Computed values

Q: What does rSCAN give for tetragonal Ti3Co2Cu2 in I4/mmm (at 3 GPa)?
A: The density of states within about 0.2 eV of the Fermi level is 0.681 states/eV per atom, the spin polarisation near the Fermi level is -26.28 % and the largest spin moment on one atom is 1.289 μB.

Task: estimate the OFR2 result for cubic TaRuCoGa in F-43m (-2% biaxial strain in the (111) plane).
Answer: density of states within about 0.2 eV of the Fermi level 0.374 states/eV per atom, mean Fermi velocity 3.228 10⁵ m/s, spin polarisation near the Fermi level 97.90 %, largest spin moment on one atom 0.899 μB, energy relative to the unstrained cell 16.11 meV/atom and mean in-plane stress, positive in tension -8.958 GPa